Computed values

Q: What does AK13 give for Pb3GeO5 [P-43m, #215]?
A: The direction-averaged optical dielectric constant is 5.343, the direction-averaged n(0) is 2.312 and the refractive index difference ne − no is 0.000.

Task: estimate the PBEsol result for sodium bismuth sulfide (NaBiS2) [R-3m, #166] (P-3m1 starting geometry).
Answer: direction-averaged optical dielectric constant 8.649 and direction-averaged n(0) 2.941

Q: What does PBEsol give for ZnSb2SeSCl2 [Cm, #8] (remark: doubtful)?
A: The direction-averaged optical dielectric constant is 8.530 and the direction-averaged n(0) is 2.921.

Q: What does HLE16 give for ordered CoPSe0.75S0.25 [R3, #146] (remark: doubtful)?
A: The direction-averaged optical dielectric constant is 27.48 and the direction-averaged n(0) is 5.243.

Q: What does PBEsol give for delafossite InCuO2 [R-3m, #166] (uniaxially strained by -1.5% along [1-100]) (remark: doubtful)?
A: The direction-averaged optical dielectric constant is 5.522 and the direction-averaged n(0) is 2.350.

Task: estimate the r²SCAN result for C3H6CrN2O6 [P21/m, #11].
Answer: direction-averaged optical dielectric constant 2.892 and direction-averaged n(0) 1.700

Task: estimate the PBEsol result for ordered Cd0.6Zn0.4Te [I-4m2, #119] (remark: doubtful).
Answer: direction-averaged optical dielectric constant 9.329 and direction-averaged n(0) 3.054

Task: estimate the PBEsol result for thallium yttrium bismuth sulfide (Tl2YBiS4) [P2/m, #10] (remark: doubtful).
Answer: direction-averaged optical dielectric constant 10.84 and direction-averaged n(0) 3.292

Q: What does PBEsol give for NaKPo [P4/nmm, #129] (remark: doubtful)?
A: The direction-averaged optical dielectric constant is 5.215 and the direction-averaged n(0) is 2.284.

Task: estimate the PBEsol result for ordered K2CuP0.5Sb0.5 [Amm2, #38] (remark: doubtful).
Answer: direction-averaged optical dielectric constant 6.682 and direction-averaged n(0) 2.585

Task: estimate the PBEsol result for H4PbAsCl3 [R3, #146] (remark: doubtful).
Answer: direction-averaged optical dielectric constant 4.468 and direction-averaged n(0) 2.114

Task: estimate the EV93 result for LiBrF6 [R-3m, #166].
Answer: direction-averaged optical dielectric constant 2.320, direction-averaged n(0) 1.523 and refractive index difference ne − no -0.017

Q: What does GAM give for AlGa2As2P [P3m1, #156] (remark: doubtful)?
A: The direction-averaged optical dielectric constant is 10.83 and the direction-averaged n(0) is 3.291.

Task: estimate the EV93 result for CsLiZnTe2 [I-4m2].
Answer: direction-averaged optical dielectric constant 5.672 and direction-averaged n(0) 2.382

Task: estimate the HLE16 result for K2CdZnF6 [Fm-3m].
Answer: direction-averaged optical dielectric constant 1.892, direction-averaged n(0) 1.376 and refractive index difference ne − no 0.000

Q: What does PBEsol give for 3C-SiC [F-43m]?
A: The direction-averaged optical dielectric constant is 7.057, the direction-averaged n(0) is 2.656 and the refractive index difference ne − no is 0.000.
When SiC (F-43m) is measured, the electronic permittivity is 6.38 (3C, 298 K) and the refractive index is 2.65 (cubic, at 589 nm). When SiC (hexagonal (synthetic moissanite), P63mc) is measured, the size of the birefringence is 0.043 (single crystal, at 589 nm).